Calculated properties

compound  space group  case  theory  distance from the P atom to its nearest neighbour, S (charge +3) [Å]  distance from the P atom to its nearest neighbour, S (charge +2) [Å]  distance from the P atom to its nearest neighbour, S (charge -1) [Å]
Ge4Se3S  P-1  interstitial P, an ordered alloy  r2SCAN+rVV10  2.07  2.06  2.04